- N2_i molecule in a-In-Ga-Zn-O at an In:Ga:Zn atomic ratio of 2:1:1, at a site beside a void where it rests at charge 0 as an N2 molecule, with N bonded to In at 2.51 Å, and N bonded to Zn at 2.38 Å, In at 2.62 Å, Fermi level at the conduction band minimum, against N2 gas: HISS (remark: a learned potential made the glass; not checked against measurements; without dispersion; one site in one model) formation energy (charge 0) 1.57 eV
- iridium monosilicide (IrSi) (space group Pnma, no. 62), Pd atom occupying an Ir lattice site (Pd_Ir): PBEsol on r2SCAN geometries (remark: not checked against measurements) solution energy (against bulk Pd and bulk Ir) -0.17 eV
- HCOOH(ads) → COOH(ads) + H(ads) on chd-precovered (1.3 nm⁻²) Ru(0001), 1.59 nm² cell, chd: 1,3-cyclohexadiene: optB88-vdW//rev-vdW-DF2 (remark: the same calculation in rev-vdW-DF2 missed its lab check on clean surfaces' barriers; the search may have missed a lower arrangement of the layer; the clean surface's cell may differ in width) energy of the transition state less that on the clean surface, both relative to the gas -0.03 eV
- tungsten (W) (space group Im-3m, no. 229), ordered alloy with hafnium at a site fraction x = 1/16 on the tungsten sublattice, neutral W15Hf cell of symmetry Pm-3m: r²SCAN (remark: good to about 1 Å³) volume change per Hf atom (from the pure host) 3.3 Å³